amorphous InGaZnO4, Ga atom (bonded to 4 O; 3.22 Å from the defect) at interstitial H (charge +1; as a hydroxyl; nearest metals Zn at 2.5 Å, Zn at 2.5 Å, In at 2.6 Å, In at 2.8 Å and In at 3.1 Å) by DFT-r2SCAN (remark: such values missed their lab check; a learned potential made the glass; includes a lasting rearrangement of the glass) → quadrupole interaction constant C_Q of the ⁷¹Ga nucleus 13.3 MHz, electric-field-gradient (EFG) asymmetry η 0.38